DFT results

## GeBi2Te4 (R-3m), Y_Bi defect, dopant: Y, 12.5%
r2SCAN+rVV10 results
unit cell dimension a: 4.332 Å
c: 42.14 Å
mean dopant-site bond length (CN = 6): 3.089 Å
ΔV_atom/V_atom: 0.352 %

## TiRh3 (Pm-3m), Y_Ti defect, dopant: Y, 25%
DFT-r2SCAN results
unit cell dimension a: 3.873 Å
mean dopant-site bond length (CN = 12): 2.820 Å
ΔV_atom/V_atom: 4.149 %

## Hf2CuGa (Fm-3m), Co substituting for Cu, 12.5% Co
DFT-r2SCAN results
unit cell dimension a: 6.513 Å
mean dopant-site bond length (CN = 8): 2.813 Å
ΔV_atom/V_atom: -0.195 %

## FeCo2Ga (Fm-3m), Pb_Ga defect, on 1 of 8 sublattice sites
DFT-PBEsol results
unit cell dimension a: 5.688 Å
mean dopant-site bond length (CN = 8): 2.553 Å
ΔV_atom/V_atom: 2.736 %

## Ga2S3 (gallium(III) sulfide) (Cm)
DFT-r2SCAN results
unit cell dimension a: 16.11 Å
b lattice parameter: 3.678 Å
c: 8.991 Å

## Nb5IrRh4 (P4/mmm)
DFT-r2SCAN results
unit cell dimension a: 2.851 Å
c: 19.28 Å
ρ: 11.32 g/cm3
average nearest-neighbor distance: 2.787 Å
shortest interatomic distance: 2.783 Å

## LuIr3B2 (P6/mmm)
DFT-r2SCAN results
unit cell dimension a: 5.431 Å
c: 3.091 Å

## SnGeSe3 (P21/c)
r2SCAN+rVV10 results
unit cell dimension a: 7.490 Å
b lattice parameter: 10.44 Å
c: 7.273 Å
ρ: 5.178 g/cm3
average nearest-neighbor distance: 2.442 Å
cell angle beta (conventional cell): 105.0 °

## BaZnP2O7 (P-1), Hg substituting for Zn, 1 in 4
DFT-HSE06 results
unit cell dimension a: 5.430 Å
b lattice parameter: 7.453 Å
c: 7.611 Å
mean dopant-site bond length (CN = 5): 2.309 Å
ΔV_atom/V_atom: 1.340 %

## ZrNi4Cu (F-43m), Fe substituting for Ni, 1 in 16
DFT-r2SCAN results
unit cell dimension a: 6.685 Å
mean dopant-site bond length (CN = 6): 2.333 Å
ΔV_atom/V_atom: 0.964 %

## 2H delafossite silver aluminate, Nb_Ag defect, on 1 of 8 sublattice sites
DFT-r2SCAN results
unit cell dimension a: 2.885 Å
c: 12.39 Å
mean dopant-site bond length (CN = 2): 2.014 Å
ΔV_atom/V_atom: 1.384 %

## TiWO5 (Cm)
DFT-HSE06 results
unit cell dimension a: 12.46 Å
b lattice parameter: 3.768 Å
c: 3.916 Å
ρ: 5.633 g/cm3
average nearest-neighbor distance: 1.781 Å
cell angle beta (conventional cell): 90.42 °

## Pb4S3Te (Cm), Sb_Pb defect (site 2 of 3), dopant: Sb, 12.5%
r2SCAN+rVV10 results
unit cell dimension a: 8.702 Å
b lattice parameter: 8.775 Å
c: 7.781 Å
mean dopant-site bond length (CN = 6): 3.024 Å
ΔV_atom/V_atom: -0.201 %

## In5GaP5As (Cm), Zn_In defect (site 1 of 5), on 1 of 15 sublattice sites
DFT-r2SCAN results
unit cell dimension a: 15.33 Å
b lattice parameter: 4.096 Å
c: 9.847 Å
mean dopant-site bond length (CN = 4): 2.389 Å
ΔV_atom/V_atom: -1.532 %

## Fr2ScInCl6 (Fm-3m)
DFT-HSE06 results
unit cell dimension a: 11.14 Å
ρ: 3.927 g/cm3
average nearest-neighbor distance: 2.845 Å
shortest interatomic distance: 2.496 Å

## Al7P5As2 (Cm)
DFT-r2SCAN results
unit cell dimension a: 17.05 Å
b lattice parameter: 3.915 Å
c: 9.583 Å

## zincblende gallium nitride (F-43m), Br_N defect, on 1 of 16 sublattice sites
DFT-r2SCAN results
unit cell dimension a: 4.594 Å
mean dopant-site bond length (CN = 4): 2.555 Å
ΔV_atom/V_atom: 6.534 %

## Y2ZnSb4 (P-4m2), Sn substituting for Sb (site 3 of 3), 1 in 16
DFT-r2SCAN results
unit cell dimension a: 4.309 Å
c: 9.905 Å
mean dopant-site bond length (CN = 2): 2.638 Å
ΔV_atom/V_atom: -0.477 %

## Ag2GeSbS4 (Pmn21), Se_S defect (site 2 of 3), on 1 of 16 sublattice sites
DFT-r2SCAN results
unit cell dimension a: 9.779 Å
b lattice parameter: 6.226 Å
c: 6.032 Å
mean dopant-site bond length (CN = 4): 2.669 Å
ΔV_atom/V_atom: 1.714 %

## Ti4Co7Ge6 (Im-3m), W substituting for Ge, 1 in 12
DFT-r2SCAN results
unit cell dimension a: 7.598 Å
mean dopant-site bond length (CN = 5): 2.563 Å
ΔV_atom/V_atom: 0.279 %

## PtAs (P-3m1)
DFT-r2SCAN results
unit cell dimension a: 3.846 Å
c: 6.055 Å

## Sr2Rh4Sn3Bi (P-4m2)
DFT-r2SCAN results
unit cell dimension a: 4.614 Å
c: 10.65 Å

## B1 strontium oxide, Er_Sr defect, dopant: Er, 25%
DFT-PBEsol results
unit cell dimension a: 5.046 Å
mean dopant-site bond length (CN = 6): 2.523 Å
ΔV_atom/V_atom: -5.051 %

## LaCu2Sb2Se2O4 (Fmmm), Ni_Cu defect, on 1 of 6 sublattice sites
r2SCAN+rVV10 results
unit cell dimension a: 5.434 Å
b lattice parameter: 5.433 Å
c: 24.74 Å
mean dopant-site bond length (CN = 8): 2.554 Å
ΔV_atom/V_atom: -0.011 %

## HgHfTiAg (Cmm2)
DFT-PBEsol results
unit cell dimension a: 4.399 Å
b lattice parameter: 4.388 Å
c: 7.747 Å
ρ: 11.88 g/cm3
average nearest-neighbor distance: 2.911 Å
average distance from Hg to its 12 nearest neighbors: 2.977 Å

## cinnabar-type HgSe (P3221), Ge substituting for Se, 1 in 12
r2SCAN+D3(BJ) results
unit cell dimension a: 4.295 Å
c: 9.730 Å
mean dopant-site bond length (CN = 2): 2.538 Å
ΔV_atom/V_atom: -1.208 %

## K3NaAg2As2 (Cm)
DFT-r2SCAN results
unit cell dimension a: 15.84 Å
b lattice parameter: 11.75 Å
c: 12.43 Å

## HfTi5C2N4 (Pmm2), Zr_Ti defect (site 5 of 5), on 1 of 20 sublattice sites
DFT-r2SCAN results
unit cell dimension a: 3.074 Å
b lattice parameter: 4.332 Å
c: 9.221 Å
mean dopant-site bond length (CN = 6): 2.214 Å
ΔV_atom/V_atom: 1.153 %

## B3 magnesium sulfide
DFT-HSE06 results
unit cell dimension a: 5.659 Å
ρ: 2.066 g/cm3
average nearest-neighbor distance: 2.450 Å
average distance from S to its 4 nearest neighbors: 2.450 Å
observed: a = 5.62 Å (zincblende); MgS (cubic, Fm-3m): density = 2.68 g/cm³ (theoretical density)

## Mn3Co8Si5 (Pm-3m), Fe_Mn defect, on 1 of 6 sublattice sites
DFT-r2SCAN results
unit cell dimension a: 5.573 Å
mean dopant-site bond length (CN = 8): 2.405 Å
ΔV_atom/V_atom: 0.082 %

## zinc-blende CdSe (F-43m), Pb substituting for Cd, 1 in 16
DFT-r2SCAN results
unit cell dimension a: 6.176 Å
mean dopant-site bond length (CN = 4): 2.916 Å
ΔV_atom/V_atom: 2.107 %

## HfSn2GeO8 (Cmmm)
DFT-HSE06 results
unit cell dimension a: 6.616 Å
b lattice parameter: 6.643 Å
c: 6.253 Å
ρ: 7.450 g/cm3
average nearest-neighbor distance: 1.973 Å
shortest interatomic distance: 1.910 Å